First-principles data

According to HSE06, a substitutional Lu impurity at the Hf site next to a substitutional Nb impurity at the Hf site in monoclinic hafnium dioxide (space group P2₁/c) (charge -1, spin 1/2, about C1 symmetry, nucleus: Hf with 7 O at 2.06 to 2.25 Å, 3.44 Å from the atom with the most spin) (remark: hardly checked against measurements for such a metal; the isotropic part lacks core polarization) has a Hf-177 isotropic HFCC of 7.59 MHz and a ¹⁷⁷Hf anisotropic hyperfine parameter b (A∥ = a + 2b) of -0.17 MHz.